Computed values

formula & symmetry & functional & maximum local spin moment [μ_B] \\
\hline
V2RhB2 & Pnnm & PBE & 0.000 \\